derived from HSE06, and from the study of doping limits (r2SCAN+rVV10, against HSE06's band edges) run on CuZn2AlSe4 (#121) finished: doping-limit window width = 1.05 eV
derived from HSE06, and from the study of doping limits (r2SCAN, against HSE06's band edges) run on NdZnAsO (#166) finished: doping-limit window width = 1.98 eV